Ta4W, (100) thin film, about 7 Å thick ({210} on the underlying cubic axes), with Nb for the outermost Ta / rMS-RPBEl / density of states N(E) averaged over approximately EF ± 0.2 eV: 1.006 states/eV per atom
Co3PtNi3 [P6_3/m], (0001) slab, 8.2 Å film / HSE / density of states N(E) averaged over approximately EF ± 0.2 eV: 0.238 states/eV per atom / spin polarisation of the electronic states near the Fermi level: 1.67 % / highest spin moment of any atom: 2.347 μB
Ca2Pt2Sn [Immm], (1 0 0) slab, 6.7 Å film / GGA-PBEsol (remark: doubtful) / density of states N(E) averaged over approximately EF ± 0.2 eV: 0.568 states/eV per atom
HfTiMoNi [F-43m], (110) surface, 6.6 Å film / GGA-PBEsol / density of states N(E) averaged over approximately EF ± 0.2 eV: 0.993 states/eV per atom
LaRhPdSbAs [P4/nmm], (1 0 0) slab, 13.4 Å film / HSE / density of states N(E) averaged over approximately EF ± 0.2 eV: 0.411 states/eV per atom
VWPd4 [P4/mmm] / r²SCAN / density of states N(E) averaged over approximately EF ± 0.2 eV: 0.836 states/eV per atom
TaPt, (110) thin film, about 9 Å thick ({11-22} on the underlying hexagonal axes), with Pd for the outermost Pt / WC / density of states N(E) averaged over approximately EF ± 0.2 eV: 0.795 states/eV per atom
W2STe3 [Pm], sheet, 2 layers / r²SCAN+D3(BJ) / density of states N(E) averaged over approximately EF ± 0.2 eV: 0.151 states/eV per atom